Computed values

compound & system & method & remark & relative energy vs. surface N [eV] \\
\hline
interstitial N atom beneath the Al$_3$Ti(110) surface with Al termination & least tightly bound of 7 adsorbed N per cell (10.0 per nm²), incorporated at its most favorable site 2.15 to 5 Å into the slab, with the others kept on the surface & r²SCAN+rVV10 on rescaled rev-vdW-DF2 geometries & the same calculation in rev-vdW-DF2 missed its lab check on pure metals; the layer reconstructs the surface, and other reconstructions may be lower; a whole plane shifted sideways, so it may depend on the slab's size; reference state: metastable, as a structure with a displaced host atom lies over 1 eV lower & 0.17 \\